First-principles data

Calculations on the C + Ar system (two neutral atoms in free space) (lowest-energy spin-unrestricted solution found) with scalar-relativistic r²SCAN yield a spin-squared expectation value ⟨S²⟩ at 0.35 Å of 0.00, a spin-squared expectation value ⟨S²⟩ at 0.4 Å of 0.00, a spin-squared expectation value ⟨S²⟩ at 0.45 Å of 0.00, a spin-squared expectation value ⟨S²⟩ at 0.5 Å of 0.00, a spin-squared expectation value ⟨S²⟩ at 0.6 Å of 2.01 and a spin-squared expectation value ⟨S²⟩ at 0.7 Å of 2.01.

Calculations on a free-standing 2H-MoS$_2$ monolayer containing C_S next to V_S in the opposite S sublayer with rev-vdW-DF2 yield a charge state with the lowest formation energy at midgap E$_F$ of 0.00 e.

With r²SCAN+rVV10, we obtain for a freestanding (101)-oriented tetragonal HfO$_2$ (P42/nmc) thin film with a thickness of 5 cation layers (indexing cell 3.6 Å × 3.6 Å × 5.2 Å, O-to-NH substitution density of 4 per 45 Å² per side) (remark: not checked against measurements; it may have no barrier to the lower form; only metastable) a layer-resolved ECoN averaged over both slab faces, cation layer 1 from the surface of 6.5, a layer-resolved ECoN averaged over both slab faces, cation layer 2 from the surface of 7.2 and a layer-resolved ECoN averaged over both slab faces, cation layer 3 from the surface of 7.0.

Calculations on the reaction MoCp2H2 → C10H11Mo* + H* (by C-H scission; MoCp2H2 = bis(cyclopentadienyl)dihydridomolybdenum) on clean (110) facet of Mo (supercell area of 1.12 nm²) with optB88-vdW//r²SCAN+rVV10 (remark: not checked against measurements) yield a reaction energy to the adsorbed products, relative to the separated reactants of -3.18 eV.

Calculations on InAs (F-43m) with Tl on 3.12% of the In sites (5.6×10²⁰ cm⁻³) (periodic array of neutral dopants, at the undoped r2SCAN+rVV10 lattice, no spin-orbit coupling) with LAK on r²SCAN geometries (remark: not checked against measurements) yield an energy shift of the top of the valence band on doping, with the cores of the host atoms lined up of 0.017 eV, a Bloch character retained by the valence band edge of 100 %, an atom-projected weight of Tl at the valence band edge E$_V$ of 1.1 %, a CBM energy of the doped crystal relative to the pristine CBM, after alignment at the host cores of -0.050 eV, a remaining spectral weight at the bottom of the conduction band of 98 % and a fraction of the conduction band edge state on thallium of 3.1 %.

With scalar-relativistic PBE0, we obtain for the Na + Cl system (two neutral atoms in free space) (lowest state found, referenced to the free atoms) (remark: not checked against measurements) an E$_{int}$ at R = 1.5 Å of 5.348 eV, an E$_{int}$ at R = 1.6 Å of 2.173 eV, an E$_{int}$ at R = 1.8 Å of -1.618 eV and an E$_{int}$ at R = 2 Å of -3.312 eV.

Calculations on an ordered monolayer of the sulfonic acid C12H26O3S (R-SO3H → RSO3* + H*, R = dodecyl, H* on a surface anion) on clean ($\bar{1}$11) surface of monoclinic ZrO$_2$ (Γ = 2.25 molecules nm⁻², 1/cell) with rev-vdW-DF2 (remark: this kind of calculation missed its lab check) yield a monolayer thickness d between the uppermost atoms of the uncoated substrate and of the molecules, neglecting H of 8.0 angstrom.

Calculations on an O atom (bonded to 2 Ga and 1 Zn; 3.76 Å from the defect) at interstitial H (charge -1; as a hydroxyl; nearest metals Zn at 2.5 Å, In at 2.7 Å, In at 2.7 Å, Ga at 2.9 Å and Ga at 3.6 Å) in underdense amorphous InGaZnO$_4$ of density 4.75 g/cm³ with LAK on r²SCAN geometries (remark: such values missed their lab check; a learned potential made the glass; it may ionize in a larger cell; metals trap two of the electrons, and in HSE06 such forms are almost never as stable as charge +1) yield a C_Q (e²qQ/h) of ¹⁷O of -4.41 MHz.

Calculations on the gas-phase reaction Pt(PF3)4 → Pt(PF3)3 + PF3 with a collision-limit estimate on PBE0-D3(BJ) (remark: not checked against measurements) yield an upper-bound log10 k(p→∞) at 200 °C, with k in s⁻¹ of 7.6, an upper-bound log10 k(p→∞) at 300 °C, with k in s⁻¹ of 10.0 and an upper-bound log10 k(p→∞) at 400 °C, with k in s⁻¹ of 11.6.

With PBE0-D3(BJ)//ωB97X-D3(BJ), we obtain for the gas-phase dissociation Hf(OMe)4(AsH3) → Hf(OMe)3(AsH3) + OCH3 (remark: not checked against measurements) a BDE(0 K) of 4.79 eV.

Calculations on the reaction P(SiH3)3(g) + Cl* → P(SiH3)2* + SiH3Cl(g) (exchange with a surface group; the two bonds swap partners) at a surface Ge atom next to Ge on Cl-covered Si(001)-2×1 (2.36 nm² cell) with ωB97M-V//r²SCAN+rVV10 (remark: not checked against measurements) yield an E$_{ads}$ before reaction (negative = bound) of -0.39 eV, a reaction energy ΔE, separated reactants → separated products of -0.46 eV and an E$_{rxn}$ with the gaseous product still adsorbed, relative to the separated reactants of -0.32 eV.

Calculations on the MnP-type NiSi(010) / 4 atomic planes of rock-salt TiN(001) / MnP-type NiSi(010) junction (listed from the bottom up, matched at 5:16:5 surface cells, strained by up to 3%, each crystal's close-packed rows turned from the last one's by 3° then 3°) with DFT (PBEsol) (remark: the same calculation in r2SCAN missed its lab check; an idealized interface; a lower structure may exist) yield a work of adhesion (between the lower NiSi and the TiN) of 1.44 J/m² and a W$_{ad}$ between TiN and the overlying NiSi of 1.46 J m-2.

Calculations on Cl on the Sc site at the coincidence interface between Al$_3$Sc(111) and Ta-terminated TaN(0001) in the WC structure (one impurity atom per 0.87 nm², near-coincidence match of 1:4 surface cells, in-plane rotation 0°, misfit accommodated by straining TaN -1.6% and -1.6%) with DFT (r2SCAN) (remark: this method missed its lab check; an idealized interface, with no sites tried inside the TaN; the host has moments that may be an artifact; the conductor would break within itself first) yield a Δ(2γ_int) per solute atom in the Rice-Wang model, solute on the Al$_3$Sc fracture surface (negative = embrittling) of -2.11 eV and a change in work of separation per unit area, solute on the Al$_3$Sc fracture surface of -0.39 J m-2.

With RPBE//rev-vdW-DF2, we obtain for H$_2$O(a) → OH(a) + H(a) on the Rh(111) facet (remark: not checked against measurements) a reaction energy with each species adsorbed separately of 0.24 eV.

With DFT (r2SCAN), we obtain for an additional zirconium atom in the amorphous Ru$_{50}$Ta$_{50}$ matrix (starting positions at the largest voids, after relaxation, mean over sites) (remark: not checked against measurements; a learned potential made the glass) an insertion energy relative to bulk Zr of 0.40 eV.

Calculations on Mg-doped polar orthorhombic HfO$_2$ (Pca2₁) with Mg on 3.12% of cation sites and charge-compensating vacancies on 1.56% of O sites (zero pressure, single Hf$_{31}$MgO$_{63}$ SQS realization, uniform (no nucleation or domain walls) switching through the tetragonal phase) with DFT (PBEsol) (remark: not checked against measurements) yield a polarization reversal barrier of 62.3 meV per formula unit, an energy of the switched state referenced to the as-built state, dopants staying on the same sites of 8.6 meV per formula unit and a ½ΔP on switching, c-axis component of 50.5 μC/cm².

Calculations on gaseous Ir(acac)(CO)2 (name: (acetylacetonato)dicarbonyliridium) with ωB97X-D3(BJ) yield a central atom–ligand distance d(Ir–O) of 2.041 angstrom, a central atom–ligand distance d(Ir–C) of 1.847 angstrom, a C–Ir–C valence angle of 90 °, a narrowest C–Ir–O angle of 91 °, a widest angle at iridium between Ir–C and Ir–O bonds of 179 ° and an O–Ir–O valence angle of 88 °.

With HISS + transition-state theory with a kT/h prefactor, we obtain for regular O site near the interface between amorphous InGaZnO$_4$ and amorphous SiO$_2$ on top of it (5.6 Å into the amorphous SiO2 from interface 2, total charge +1, reaction: among the atoms of O-H, a step that breaks O-H and forms O-H) (remark: one path at one site in one model; a more direct path may be much lower; not checked against measurements) a log10(k$_f$/s⁻¹) with zero-point energy correction at 125 °C of 7.8 and a log10(k$_f$/s⁻¹) with zero-point energy correction at 400 °C of 10.1.

With r²SCAN+rVV10, we obtain for the removal of one surface atom as PH3(g) on H/InP(110) with 16.3 H atoms nm⁻² adsorbed on the originally clean surface (cell area 1.47 nm²) (remark: not checked against measurements; a rebuilt layer, which a real surface needn't reach; an upper bound) an E$_{removal}$ (easiest site found, any ligands from the surface) of 1.43 eV.

With transition-state theory on r²SCAN+rVV10, we obtain for tetraisopropoxohafnium adsorbed on a full inhibitor layer of acetylacetone (enol) (bound by Hacac → C5H7O2* + ½ H2; 2.7 per nm²) on bare Cu(111) (1.48 nm² cell, gas at 10 Pa) (remark: not checked against measurements; the inhibitors move aside, over an unknown barrier; with estimated vibrations) a lg θ$_{eq}$ for molecular adsorption at 250 °C, with no reactions considered of -7.2.

Calculations on ZrO$_2$:(Ta,N) in the polar Pca2₁ phase, 6.25% cation-site Ta and 3.12% anion-site N (stress-free, one Zr$_{30}$Ta$_2$O$_{62}$N$_2$ SQS, monodomain, 1 = long axis, 3 = polarization direction with fluorite as the nonpolar reference) with DFT (r2SCAN) (remark: not checked against measurements) yield an elastic constant C$_{11}$ of 346 GPa, an elastic constant C$_{22}$ of 390 GPa, an elastic constant C$_{33}$ of 389 GPa, an elastic constant C$_{23}$ of 128 GPa, an elastic constant C$_{13}$ of 99 GPa and an elastic constant C$_{12}$ of 129 GPa.

Calculations on LiHg3 (P63/mmc) (r2SCAN structure) with LAK yield a ballistic conductance per unit area across the (0001) plane of 0.604 ×10¹⁵ S/m², a ballistic conductance per unit area across the (10$\bar{1}$0) plane of 0.478 ×10¹⁵ S/m², a ballistic conductance per unit area across the (11$\bar{2}$0) plane of 0.495 ×10¹⁵ S/m² and a ballistic conductance per unit area across the (10$\bar{1}$1) plane of 0.576 ×10¹⁵ S/m².

With rev-vdW-DF2, we obtain for β-platinum(II) iodide (remark: not checked against measurements) a ΔH$_f$ (from solid Pt and I₂ gas) of -0.4 eV atom⁻¹.

Calculations on P at the Σ9 (114)[1-10] symmetric tilt grain boundary in fcc Ir (substituting on the most open Ir site, one solute atom per 1.25 nm²) with DFT (r2SCAN) (remark: this method missed its lab check) yield an impurity segregation energy with respect to the substitutional position in bulk Ir (negative = attractive) of -1.10 eV.